Simulation summary

Formula; Case; Functional; Remark; Adsorption energy (negative if bound) [eV]
O3 on unterminated Ge(111)-(2×2) adatom/rest-atom surface; adsorbed as the whole molecule, 0.60 per square nanometre; ωB97M-V//r²SCAN+rVV10; "the same calculation in r2SCAN+rVV10 missed its lab check; at best metastable, as a reacted form is lower in r2SCAN+rVV10; a bond of the surface opens"; -3.47